tetragonal LaCoC (P4_2/mmc, no. 131), substitutional Zr on the La site (ZrLa), 1 in 8
functional: PBEsol
density of states within about 0.4 eV of the Fermi energy: 0.694 states/eV per atom

tetragonal NbMnPt14 (P4/mmm, no. 123), neutral missing Pt atom (VPt) (site 5 of 5), 32-atom cell
functional: r2SCAN
density of states within about 0.4 eV of the Fermi energy: 0.947 states/eV per atom
degree of spin polarisation around EF: 6.12 %
largest local magnetic moment (spin contribution): 4.183 μ_B

B2 CaPd, neutral O interstitial (O_{i}), 32-atom cell
functional: r2SCAN
density of states within about 0.4 eV of the Fermi energy: 0.319 states/eV per atom

Co3AgCu3 (I4mm), Li substituting for Cu (next to 4 Co and 8 Cu), 1 in 15
functional: OFR2
density of states within about 0.4 eV of the Fermi energy: 0.676 states/eV per atom
degree of spin polarisation around EF: -56.29 %
total spin moment per cell: 25.64 μ_B
largest local magnetic moment (spin contribution): 1.760 μ_B

tetragonal CaPt2ZnSi (P4/nmm, no. 129)
functional: HSE12s
density of states within about 0.4 eV of the Fermi energy: 0.383 states/eV per atom

tetragonal Ca2Cu3AlGe4 (P-4m2, no. 115)
functional: r2SCAN
density of states within about 0.4 eV of the Fermi energy: 0.273 states/eV per atom

cubic Ti3TaN (Pm-3m, no. 221), neutral missing Ta atom (VTa), 40-atom cell
functional: GAM
density of states within about 0.4 eV of the Fermi energy: 0.764 states/eV per atom

delta′-niobium nitride, substitutional In on the Nb site (InNb), 1 in 18
functional: PBEsol
density of states within about 0.4 eV of the Fermi energy: 0.271 states/eV per atom